Simulation summary

Q: What does DFT (PBEsol) give for wurtzite magnesium selenide [P6₃mc] (+1% isotropic strain within the (0001) plane)?
A: The atomic volume is 26 Å³/atom.

Q: What does MACE-MPA-0 (machine-learned potential) give for orthorhombic intermetallic Co₂RhNi₃Zn₆ [Immm]?
A: The atomic volume is 12 Å³/atom.